A dilute In solute in Co21Sn2B6 (Fm-3m) was studied in r2SCAN, where its In solution energy E_sol equals 0.29 eV, its E_sol(In) at the solubility limit equals 0.29 eV and its change in crystal volume on incorporating a single indium impurity equals 0.9 Å3. A dilute In impurity in MnP-type PdGe (Pnma) was studied in r2SCAN, where its In solution energy E_sol equals -0.36 eV, its E_sol(In) at the solubility limit equals 0.08 eV and its change in crystal volume on incorporating a single indium impurity equals 5.1 Å3. Within r2SCAN, a dilute In impurity in ordered Hf0.5Zr1.5N (P-3m1) is found to have an In solution energy E_sol of 1.58 eV, an E_sol(In) at the solubility limit of 2.59 eV and a change in crystal volume on incorporating a single indium impurity of 3.8 Å3. Within r2SCAN, a dilute In solute in Hf3ZrN2 (C2/m) is found to have an In solution energy E_sol of 1.87 eV, an E_sol(In) at the solubility limit of 2.88 eV and a change in crystal volume on incorporating a single indium impurity of 1.5 Å3.